{"formula": "Q³ α-cristobalite SiO2(101) surface (4.9 SiOH nm⁻²)", "case": "band of the Si-O stretch of OH bonded to Hf and Si (mixed with the motion of the slab's own bonds; one mode per cell) at the reacting site before the step O-HfCl3* + N2H4 → O-HfCl2(NHNH2)* + HCl (earlier: HfCl4 binds at O-H and loses Cl as HCl), lateral cell size 1.6 nm²", "xc": "r2SCAN+rVV10", "remark": "such values missed their lab check in r2SCAN+rVV10; less sure, as it couples to atoms that were held", "ω_harm [1/cm]": 830, "harmonic freq. (deuterated, H → D) [1/cm]": 809}